Simulation summary

At the DFT (PBE) level, CoNi2Si6 (I4/mmm, No. 139) (+4.5% shear strain between [001] and [100]) shows a mean distance to the nearest neighbour of 2.307 Å, a shortest distance from Co to its first shell of neighbours of 2.297 Å and a longest distance from Co to its first shell of neighbours of 2.344 Å.

At the AM05 level, NaNb4O5F (P4/mmm, No. 123) shows a density of states within about 0.4 eV of the Fermi level of 0.238 states/eV per atom.

At the DFT (PBE) level, hafnium titanate (HfTiO4) (P2_1, No. 4) (-2.25% biaxial strain in the (001) plane, other dimensions held) shows a computed band gap of 2.6 eV. When HfTiO4 (orthorhombic, Pbcn) is measured, the optical gap is 3.42 eV (film, as deposited, indirect allowed transition, XPS Hf:Ti 0.48:0.52, optical absorption).

According to r2SCAN meta-GGA, SnWO5 (Cc, No. 9) (remark: doubtful) has an electron effective mass of 1.41 electron masses.